Calculated properties

At the GGA-PBEsol level, monoclinic Mg6Zn2Te7I (Cm, No. 8) (widely separated impurity pair) shows a shortest distance between the two I atoms of 6.209 Å.